First-principles data

- Fe5CoRh2 (space group I4/mmm): r2SCAN meta-GGA Fe 3d electron count per atom (filled states) 6.6, DOS-weighted average of E − E_F over occupied Fe 3d states -3.28 eV, Co 3d electron count per atom (filled states) 7.8, DOS-weighted average of E − E_F over occupied Co 3d states -2.87 eV, Rh 4d electron count per atom (filled states) 8.4, DOS-weighted average of E − E_F over occupied Rh 4d states -3.21 eV
- Bi2FeF8 (space group C2/m): HSE06 hybrid DFT max abs(m) in Fe atomic spheres 3.45 μ_B
- Nd3FeGaSe7 (space group P63): r2SCAN meta-GGA density-of-states mass of conduction electrons 6.9 mₑ, effective density of states for electrons at T = 300 K 4.6e+20 cm^-3, separation between the lowest conduction band and the next one of the same spin 0.20 eV, hole effective mass 3.9 mₑ, valence band DOS mass 3.7 mₑ, 300 K effective density of valence-band states N_V 1.8e+20 cm^-3
- tetragonal Sr4Zn3Sb8 (space group #121): r²SCAN+rVV10 electronic DOS at the Fermi energy 0.56 per eV per atom